First-principles data

1. CsBaSb in P4/nmm, tetragonal: DFT-r2SCAN volume per atom 54.6 Å^3/atom
2. Rh6Al2B in Fm-3m, cubic: LDA (VWN) N(E) within ~0.2 eV of E_F 0.740 states/eV per atom
3. Hf3Sb2 in R-3m, rhombohedral: MACE-MPA-0 (machine-learned potential) softest optical mode frequency at q = 0 (negative if unstable) 23.84 cm-1
4. ordered BaAs0.5P3.5 in P1, triclinic: PET-OMAD-S (machine-learned potential) bulk modulus B 26 GPa
5. NbAu5 in Cmmm: WC (remark: doubtful: the average over energy may be far from the value at the Fermi level itself, and can even change the other way) N(E) within ~0.2 eV of E_F 0.864 states/eV per atom
6. ramsdellite TiO2 in Pnma, at 20 GPa: DFT-PBEsol (remark: without LO-TO splitting) ω_max(Γ) 853 cm-1; vs experiment: TiO2 (rutile, P42/mnm) at ambient pressure: highest zone-centre phonon 826 cm⁻¹ (B2g, highest Raman-active mode)
7. ZrNbW2N2 in Amm2, orthorhombic: DFT-r2SCAN N(E) within ~0.2 eV of E_F 0.571 states/eV per atom, free-carrier plasma energy averaged over all directions 3.902 eV, orientationally averaged ρλ figure of merit 11.95 10⁻¹⁶ Ω m²
8. NaSr2SbO in P4/mmm: DFT-HSE06 enthalpy of formation -1.67 eV/atom